Si₀.₅Ge₀.₅(100)-(2×1) slab with every dimer atom bonded to a single H, etch step (*Ge)2(*SiH)GeH + HF(g) → (*Ge)(*SiH)GeHF + *GeH (HF breaking the Ge-Ge back bond), periodic surface cell, 1.22 nm² in area / transition-state theory on rev-vdW-DF2//r2SCAN+rVV10 (remark: r2SCAN+rVV10 missed its lab check on barriers; one random arrangement of the alloy) / log10(rate/s⁻¹) per free site, from the gas at 1 Torr and 25 °C -19.2 / log10(rate/s⁻¹) per free site, from the gas at 1 Torr and 250 °C -9.6 / log10(rate/s⁻¹) per free site, from the gas at 1 Torr and 600 °C -4.4 / log10 of the rate constant (s⁻¹) from the adsorbed state at 25 °C -12.8 / log10 of the rate constant (s⁻¹) from the adsorbed state at 250 °C -2.3
the reaction CH3N* → CH2N* + H* on Mo(110) / optB88-vdW//rev-vdW-DF2 (remark: the same calculation in rev-vdW-DF2 missed its lab check) / energy barrier for the surface reaction from the adsorbed initial state 0.54 eV